First-principles data

CaBi2TiO6 in R3 was studied in r²SCAN, where its volume equals 14 Å³/atom.

Fe4NiPt3 in Pmmm, no. 47 was studied in PBEsol, where its volume equals 13 Å³/atom.

Within r²SCAN, O12Se3W in C2, no. 5 is found to have a volume of 10 Å³/atom.

Within r²SCAN, SnV in P6/mmm, no. 191 (-1% equibiaxial strain in (10-10)) is found to have a volume of 19 Å³/atom.

Ag8Ge in I4/mmm, no. 139 was studied in LDA, where its volume equals 16 Å³/atom.

Within MACE-MPA-0 (machine-learned potential), ordered Sn0.2Ge0.8Se in C2/m, no. 12 (ε_[100] = -0.5%, uniaxial) is found to have a volume of 24 Å³/atom.

Within PET-MAD-S 1.6 (machine-learned potential), ordered Zn0.5Cd0.5S0.5Te0.25Se0.25 in P4/mmm, no. 123 is found to have a volume of 21 Å³/atom.

Within PBEsol, In2N5Sc2Y in Immm, no. 71 is found to have a volume of 12 Å³/atom.

Within PBEsol, F2HLi in R-3m, no. 166 is found to have a volume of 8 Å³/atom.

ordered Cd0.5Zn0.5O in P3m1, no. 156 was studied in r²SCAN, where its volume equals 14 Å³/atom.

Within r2SCAN+SOC, Nb3Zn2 in I4/mmm is found to have a volume of 17 Å³/atom.

BeSeTeZn in Pmm2, no. 25 was studied in r2SCAN+D3(BJ), where its volume equals 22 Å³/atom.